First-principles data

Al-doped 4H-SiC (10^17.6 cm⁻³) grown at 1200 °C with an anion share of 1 by HSE06 defect energies in mass action -> log10 of the hole concentration in cm⁻³ 16.78, supersaturation Δμ -0.547 eV
Σ5(210) symmetric tilt grain boundary of Al with segregated Ga and Ni by DFT (PBE) -> interfacial energy of the grain boundary 0.039 J/m2, solute segregation energy -0.567 eV per solute, weakest-bound solute segregation energy -0.225 eV, GB expansion 1.11 Å
LaBi2 in I4/mmm, (112) surface by r2SCAN+rVV10 -> surface energy 0.63 J/m2
ilmenite-type SnTiO$_3$ in #148 by r2SCAN+rVV10 -> calculated density 4.68 g cm⁻³, formation energy with respect to competing phases 24 meV atom⁻¹, cohesive energy E$_c$ 5.95 eV atom⁻¹